First-principles data

Within r2SCAN meta-GGA, La impurity at the Ni site of the NiSi(100)/Si(111) heterointerface (0.65×10¹⁴ cm⁻²) (remark: another sort of site lies lower; an idealized interface; this method failed its lab check) is found to have an electron Schottky barrier height shift, doped minus undoped of 0.02 eV.

Within HSE06 hybrid DFT, CoSi₂(001)/Si(001) interface, sevenfold-coordinated structure, with Er substituted for Co (1.69×10¹⁴ cm⁻²) (remark: another sort of site lies lower; a coarse k-mesh; a lone dopant may differ; an idealized interface; the same calculation in r2SCAN failed its lab check) is found to have an electron Schottky barrier height shift, doped minus undoped of -0.46 eV.

Se in place of Si at the interface of Al(001) on Si(001) (1.69×10¹⁴ per cm²) was studied in HSE06 hybrid DFT (remark: an idealized interface; the same calculation in r2SCAN failed its lab check), where its electron Schottky barrier height shift, doped minus undoped equals -0.45 eV.

Sb substituting for Ge at the NiGe(001)/Ge(001) interface (1.03×10¹⁴ cm⁻²) was studied in r2SCAN meta-GGA (remark: the Fermi level reaches a band edge; an idealized interface; this method failed its lab check), where its electron Schottky barrier height shift, doped minus undoped equals -0.01 eV.

Se substituting for As at the Pt(001)/GaAs(001) interface (1.56×10¹⁴ cm⁻²) was studied in r2SCAN meta-GGA (remark: a lone dopant may differ; an idealized interface; this method failed its lab check on Si and Ge), where its electron Schottky barrier height shift, doped minus undoped equals 0.00 eV.

C54-TiSi₂(010)/Si(001) interface with interstitial Cl (0.67×10¹⁴ cm⁻²) was studied in r2SCAN meta-GGA (remark: another sort of site lies lower; an idealized interface; this method failed its lab check), where its electron Schottky barrier height shift, doped minus undoped equals -0.03 eV.

interstitial H at the TiSi(010)/Si(110) interface (1.59×10¹⁴ cm⁻²) was studied in HSE06 hybrid DFT (remark: an idealized interface; the same calculation in r2SCAN failed its lab check), where its electron Schottky barrier height shift, doped minus undoped equals 0.08 eV.

Within r2SCAN meta-GGA, ErAs(001)/GaAs(001) interface with As termination and C substituted for As (1.56×10¹⁴ cm⁻²) (remark: the Fermi level reaches a band edge; an idealized interface; this method failed its lab check on Si and Ge) is found to have an electron Schottky barrier height shift, doped minus undoped of -0.02 eV.

Within HSE06 hybrid DFT, interfacial S_As in TiN(001)/In₀.₅Ga₀.₅As(001) (1.44×10¹⁴ cm⁻²) (remark: the Fermi level reaches a band edge; a coarse k-mesh; an idealized interface; the same calculation in r2SCAN failed its lab check on Si and Ge) is found to have an electron Schottky barrier height shift, doped minus undoped of 0.21 eV.

S substituting for Ge at the NiGe(001)/Ge(001) interface (1.03×10¹⁴ cm⁻²) was studied in r2SCAN meta-GGA (remark: the Fermi level reaches a band edge; an idealized interface; this method failed its lab check), where its electron Schottky barrier height shift, doped minus undoped equals 0.01 eV.

Within HSE06 hybrid DFT, H_i at the TiN(001)/In₀.₅Ga₀.₅As(001) interface (1.44×10¹⁴ cm⁻²) (remark: the Fermi level reaches a band edge; a coarse k-mesh; an idealized interface; the same calculation in r2SCAN failed its lab check on Si and Ge) is found to have an electron Schottky barrier height shift, doped minus undoped of 0.35 eV.